DFT results

When Au₂Pd₃Sc (space group Cmmm, No. 65) is calculated with r2SCAN meta-GGA, the Sc 3d PDOS at EF (states/eV/Sc atom) is 0.33, the Pd 4d PDOS at EF (states/eV/Pd atom) is 0.18 and the Au 5d PDOS at EF (states/eV/Au atom) is 0.091.